Computed values

## orthorhombic ZnCd2Pt [Pmm2]
DFT (PBEsol) results
D(E) averaged from about 0.4 eV below to about 0.4 eV above EF: 0.342 states/eV per atom

## orthorhombic ZnCdPdHf [Pmmm]
rSCAN results
remark: doubtful: the average over energy may be far from the value at the Fermi level itself, and can even change the other way
D(E) averaged from about 0.4 eV below to about 0.4 eV above EF: 0.538 states/eV per atom

## trigonal GaSbAl2N2As2 [P3m1], 2/2 superlattice
DFT (PBEsol) results
D(E) averaged from about 0.4 eV below to about 0.4 eV above EF: 0.120 states/eV per atom

## TiMoN2 [P-6m2]
revTPSS results
D(E) averaged from about 0.4 eV below to about 0.4 eV above EF: 0.312 states/eV per atom